Simulation summary

BaCaMg intermetallic (I4mm), Ag at the Mg position (Ag_Mg), 1/9 substitution / GGA-PBEsol / substitution energy E_sub: -0.27 eV